tetragonal Ni4GeAs8 (I41/a, no. 88) was studied in DFT (PBE), where its net magnetization equals 0.00 μ_B/atom.
Within AM05, cubic RuNi2Ge (Fm-3m, no. 225) (remark: doubtful) is found to have a net magnetization of 0.00 μ_B/atom.
Within DFT (PBE), hexagonal CuAgCo2 (P-6m2, no. 187) (same cell size and shape as Co2AgAl) (remark: doubtful) is found to have a net magnetization of 0.84 μ_B/atom.
hexagonal MnRb6O4 (P63mc, no. 186) was studied in DFT (PBEsol) (remark: not the ground state), where its net magnetization equals 0.45 μ_B/atom.
Within DFT (PBEsol), orthorhombic Pt3Co3Mn2 (Pmm2, no. 25) (same cell size and shape as Mn2Co3Ni3) is found to have a net magnetization of 0.76 μ_B/atom.
orthorhombic Ni4PtCoFe2 (Pmmm, no. 47) was studied in LAK, where its net magnetization equals 1.42 μ_B/atom.
L12 PtCo3 (pressure: 5 GPa) was studied in DFT-LDA, where its net magnetization equals 1.31 μ_B/atom.
trigonal NiCoNa2O4 (P-3m1, no. 164) (biaxially strained by +1.6% in the (0001) plane, cell otherwise fixed) was studied in DFT (PBEsol), where its net magnetization equals 0.13 μ_B/atom.
orthorhombic ordered GdGa0.5Al2.5 (Cmcm, no. 63) was studied in PBE+U, where its net magnetization equals 1.81 μ_B/atom.
Cs2Fe2O3 (I213) was studied in PBE+U, where its net magnetization equals 0.00 μ_B/atom.
Within HSEsol, a sheet of HfVTe4 is found to have a net magnetization of 0.27 μ_B/atom.
tetragonal FeMnBi2O6 (P4/mmm, no. 123) (pressure: 16 GPa) was studied in DFT (PBE), where its net magnetization equals 0.58 μ_B/atom.
colquiriite-type VCaLiF6 was studied in PBE+U, where its net magnetization equals 0.22 μ_B/atom.
NiGa2Se4 (I-42m) was studied in DFT (PBE), where its net magnetization equals 0.27 μ_B/atom.
Within DFT (PBE), trigonal NiFe2 (P-3m1, no. 164) (biaxially strained by +1.5% in the (10-10) plane, cell otherwise fixed) is found to have a net magnetization of 1.91 μ_B/atom.
cubic Mn2CoFe (Fm-3m, no. 225) was studied in DFT (PBEsol), where its net magnetization equals 1.74 μ_B/atom.
tetragonal MoTi3CrN5 (I4mm, no. 107) was studied in AM05 (remark: not the ground state), where its net magnetization equals 0.21 μ_B/atom.
orthorhombic CoTaB (Pmmn, no. 59) was studied in DFT (PBE), where its net magnetization equals 0.00 μ_B/atom.
Within RPBE, MnS (R-3m) (+1.6% biaxial strain in the (0001) plane) is found to have a net magnetization of 0.00 μ_B/atom.
Within DFT (r2SCAN), triclinic CrLiNa3O4 (P-1, no. 2) is found to have a net magnetization of 0.22 μ_B/atom.
cubic MoNiBa2Se6 (Fm-3m, no. 225) was studied in DFT (PBEsol) (remark: doubtful), where its net magnetization equals 0.14 μ_B/atom.
Within BLYP, monoclinic NiCo2FeB2 (Cm, no. 8) is found to have a net magnetization of 0.62 μ_B/atom.
Within DFT (PBEsol), MnCo2Ge (Fm-3m) is found to have a net magnetization of 1.25 μ_B/atom. As measured, it has a saturation moment per atom of 1.21 μB (L2_1).
Within mBJ, rhombohedral SnTiCu2O6 (R3, no. 146) is found to have a net magnetization of 0.20 μ_B/atom.
tetragonal FeMnW2 (P4/mmm, no. 123) (same cell size and shape as V2MnFe) was studied in WC, where its net magnetization equals 0.44 μ_B/atom.
orthorhombic Ti2NbHfO8 (Cmmm, no. 65) was studied in DFT (PBEsol), where its net magnetization equals 0.06 μ_B/atom.
Within DFT (r2SCAN), tetragonal CrMgK2F6 (I4/mmm, no. 139) (pressure: 10 GPa) is found to have a net magnetization of 0.40 μ_B/atom.
cubic PrN (Fm-3m, no. 225) was studied in DFT-LDA, where its net magnetization equals 1.00 μ_B/atom.
monoclinic Ag2Co2MnMg (P21/m, no. 11) (ε_[001] = -0.75%, uniaxial) was studied in DFT (PBEsol), where its net magnetization equals 0.81 μ_B/atom.
tetragonal NiPtMnFe3 (P4mm, no. 99) was studied in LDA (VWN) (remark: doubtful), where its net magnetization equals 0.99 μ_B/atom.
Within PW91, La4Mn3FeSi4 (Pmm2) is found to have a net magnetization of 0.44 μ_B/atom.
Hf2CoNi3Si4 (C222) (+1.5% biaxial strain in the (001) plane) was studied in DFT (PBE), where its net magnetization equals 0.09 μ_B/atom.